Calculated properties

| Compound | Case | Method | Remark | Quadrupole coupling C_Q of ¹⁷O [MHz] | Field-gradient asymmetry η |
|---|---|---|---|---|---|
| InGaZnO4 in a low-density amorphous state at 5.24 g/cm³ | O atom (neighbours Ga at 1.78 Å (which has 4 O), Ga at 1.89 Å (4 O), Zn at 1.93 Å (4 O); 3.51 Å from the defect) at an O vacancy holding one H (charge -1; as H on metal; the missing O was bonded to 2 In and 1 Zn; nearest metals In at 1.6 Å, In at 1.8 Å, Zn at 2.2 Å, Zn at 2.6 Å and In at 3.4 Å) | r²SCAN | such values missed their lab check; a learned potential made the glass; metals trap two of the electrons, and in HSE06 such forms are almost never as stable as charge +1 | 5.18 | 0.46 |